First-principles data

MnMgSe2 (P-4m2, no. 115), +2% biaxial strain in the (001) plane, other dimensions held | evGW@r2SCAN | theoretical band gap 3.12 eV